Compound & Space group & Case & Functional & Remark & Total spin moment per cell [Bohr magnetons] & Highest spin moment of any atom [Bohr magnetons] \\
\hline
magnesium zirconium tantalum oxide (MgZrTa$_2$O$_8$) & P2, #3 & neutral magnesium antisite on the tantalum site (site 2 of 2), supercell of 24 atoms & AK13 & - & 3 & 0.719 \\
YAlO$_3$ perovskite & - & phosphorus-for-oxygen substitution (4-fold site), 4.17% P-doped & DFT (PBEsol) & - & 1 & 0.350 \\
lithium bismuth oxide (Li$_3$BiO$_4$) & P2/c, #13 & neutral lithium vacancy (site 2 of 3), supercell of 32 atoms & vdW-DF-cx & - & 1 & 0.177 \\
layered hexagonal MgMoN$_2$ & - & iron-for-molybdenum substitution, 1 out of 8 & r2SCAN-L & - & 2.08 & 2.659 \\
Ba3CaFe2O9 & P-3m1 & Al substituting for Fe, 1 in 4 & DFT (r2SCAN) & doubtful: the moment doesn't fit the electron count, so bands are partly filled on this k-mesh & 1.974 & 2.406 \\
M-YTaO4 & C2/c & Li substituting for Ta, 1 in 8 & TASK & - & 3.99 & 0.754 \\
Sb$_4$O$_5$Cl$_2$ & P2$_1$/c, #14 & tellurium-for-chlorine substitution, 1 out of 8 & optB86b-vdW & - & 1.001 & 0.284 \\
CdSbO$_3$ & R3, #146 & neutral fluorine interstitial, supercell of 30 atoms & TASK & doubtful & 0.154 & 0.043 \\
strontium ruthenium oxide (SrRu$_2$O$_6$) & P$\bar{3}$1m, #162 & osmium-for-ruthenium substitution, 1 out of 6 & r2SCAN+rVV10 & - & 0.000 & 1.575 \\
SbVO$_4$ & I4$_1$md, #109 & neutral vanadium antisite on the antimony site, supercell of 24 atoms & hybrid DFT (HSE06) & - & 8 & 1.633 \\
mullite-type Bi$_2$Fe$_4$O$_9$ & - & chlorine-for-oxygen substitution (site 1 of 4), 1 out of 18 & MS-B86bl & not the ground state & 39 & 4.136 \\
francium magnesium hydride (Fr$_2$MgH$_4$) & I4/mmm, #139 & neutral magnesium vacancy, supercell of 63 atoms & SCAN+rVV10 & doubtful: the cell's symmetry or starting geometry may have kept it from a lower structure & 2 & 0.132 \\